When orthorhombic IrPTe [Pbca, orthorhombic] is calculated with r2SCAN meta-GGA, the calculated density is 10.25 g/cm^3, the decomposition energy ΔEd (compound minus competing phases) is 36 meV/atom and the cohesive energy Ec is 4.81 eV per atom.